Computed values

Within DFT (r2SCAN), Sc3CoAu2 [P4/mmm] is found to have an atomic volume of 18.1 Å3/atom.
Within DFT (LDA), CuAl3As2Se2 [P-4m2] is found to have a formation energy of -0.54 eV per atom.
Within DFT (r2SCAN), ordered In0.6Al0.4P0.8Sb0.2 [Imm2] (+0.8% [100] uniaxial strain) is found to have a frequency of the lowest Γ-point optical mode (negative values denote imaginary frequencies) of 46.53 1/cm.
Within r²SCAN+rVV10, lead selenide [I4/mmm] (at 2 GPa) (remark: without LO-TO splitting) is found to have a highest Γ-point phonon frequency of 160 1/cm.